Simulation summary

With r2SCAN, we obtain for a (111)-oriented surface of Sr₂Ir₅B₄ in Fmmm (top layer half a plane of Ir, then Sr) a surface relaxation Δz of the outer Ir atoms (relative to the slab center, outward positive) of -0.23 angstrom.
With r2SCAN, we obtain for a (001)-oriented surface of orthorhombic perovskite SrSnO₃ in Pnma (top layer 2 O, then O) a surface relaxation Δz of the outer O atoms (relative to the slab center, outward positive) of -0.23 angstrom.
Calculations on neodymium on the tin site in spinel Sn₃N₄ (8a (0.12, 0.12, 0.12)) with r2SCAN with HSE06 band edges (remark: 4f levels left out) yield an acceptor ionization energy (0/−) of 0.07 eV and a (0/−) charge transition level below the CBM of 1.56 eV.
With r2SCAN with HSE06 band edges, we obtain for a hafnium-on-barium antisite in Ba₂HfTiO₆ in P4mm (remark: further charges may be stable) an unpaired electron count at charge +2 of 0.00 and an unpaired electron count at charge +1 of 1.
Calculations on a (010)-oriented surface of Bi₂NiMnO₆ in P2₁/c (top layer O, then O and Bi, from the bulk band edges) with r2SCAN+U yield a CBM depth below vacuum of 4.6 eV.
With r2SCAN with HSE06 band edges, we obtain for Li on Mg's site in LiMg4Os2H13 in P63/mmc (site 4f at 1/3 2/3 0.55) (remark: further charges may be stable) a (+/−) charge transition level above the VBM of 1.42 eV and a (+/−) charge transition level below the CBM of 3.17 eV.
Calculations on a tellurium vacancy defect in Cu₂Ga₂Te₃S in C2 (2a (0, 0.73, 0)) with HSE06 (remark: further charges may be stable) yield a (2+/0) charge transition level above the VBM of 0.11 eV, a (2+/0) charge transition level below the CBM of 1.37 eV, an acceptor ionization energy (0/−) of 0.98 eV, a (0/−) charge transition level below the CBM of 0.50 eV, a (−/2−) charge transition level above the VBM of 1.02 eV and a (−/2−) charge transition level below the CBM of 0.46 eV.
Calculations on a (001)-oriented surface of ScPtZn₂ in Pmmn (top layer 2 Zn, then Pt) with r2SCAN yield a surface relaxation Δz of the outer Zn atoms (relative to the slab center, outward positive) of -0.01 angstrom.
With HSE06, we obtain for a (01-120)-oriented surface of MgCd₄S₅ in R3m (top layer MgCd₄S₅, then MgCd₄S₅, from the bulk band edges) a CBM depth below vacuum of 4.2 eV.
With r2SCAN on a learned potential's paths, we obtain for calcium vacancy diffusion in CaCu₂O₄ in I4₁/a (ion charge: 2, path: the easiest) an E_mig of 1.75 eV.
With r2SCAN, we obtain for a (11-20)-oriented surface of Gd₃ScO₆ in R-3 (top layer half a plane of Gd, then O) a sphere-integrated magnetic moment of the topmost gadolinium atoms of 6.69 μB.
With HSE06, we obtain for a (100)-oriented surface of Sr₂WO₅ in C2/c (top layer Sr, then 2 O, from the bulk band edges) a CBM depth below vacuum of 0.5 eV.
With HSE06, we obtain for the (010) surface of BaYF5 in C2/c (ending in 2 F over Ba, from the bulk band edges) an IP of 8.4 eV.
Calculations on migration of the O_Si–Vac_Si pair in diamond-cubic Si (net charge 0, unpaired electrons: 2) with CCSD(T) embedded in RPA+ (remark: If the spin changes on the way, to 0 unpaired electrons, the barrier in r2SCAN could be as low as 1.97 eV; If the spin changes on the way, to 0 unpaired electrons, the barrier in HSE06 could be as low as 2.16 eV; In r2SCAN, in the smaller cell, this record's own spin lies at only 1.89 eV at the highest saddle of the path with 0 unpaired electrons; The program warned of gap_may_close and lost_moment; The region's orbitals weren't clearly set apart from the rest in both structures, so the two regions may not be alike; this method missed its lab check) yield a three-dimensional diffusion barrier of 2.39 eV.
With r2SCAN with HSE06 band edges, we obtain for the aluminum self-interstitial in AlN in P4₂/mnm an unpaired electron count at charge +3 of 0.00, an unpaired electron count at charge +2 of 1, an unpaired electron count at charge +1 of 0.00, an unpaired electron count at charge 0 of 1 and an unpaired electron count at charge -1 of 0.00.
With HSE06, we obtain for the (001) surface of Ba2P2TeO9 in P-1 (ending in O over Ba, from the bulk band edges) an IP of 7.1 eV.